DFT results

[r2SCAN+rVV10] clean (100)-oriented TiN surface, diethylzinc adsorbed on a full inhibitor layer of aniline (bound by aniline → C6H6N* + ½ H2; 4.5 per nm²), 1.78 nm² supercell: nearest-neighbour distance from the molecule's Zn to inhibitor H = 2.46 Å, precursor Zn height above the top non-hydrogen atom of the undisturbed layer = 2.1 Å, Bader net charge of the adsorbate = -0.01 e